When the neutral V_{Mn} defect in tetragonal NiPtFeMn [P4mm, no. 99] (32-atom cell, chemical potentials of the pure elements) is calculated with PET-OMat-S (machine-learned potential), the ΔEf is 1.3 eV.
We ran CHGNet 0.3.0 (machine-learned potential) on the (10-10) surface of wurtzite InN [P63mc] (12.3 Å film) and found that its surface energy γ is 0.6 J m-2.